Calculated properties

Compound; Space group; System; Functional; Remark; Theoretical band-gap energy [eV]
PbCdZn2Se4; I-4; (100) surface plane, 12.2-Å-thick slab; HISS; doubtful: the cells may differ in a second way, such as a distortion that only some of them made, so their differences needn't come from the stated change; 1.81
HgAuCu4Sb2S8; Amm2; -; HSE06; -; 0.00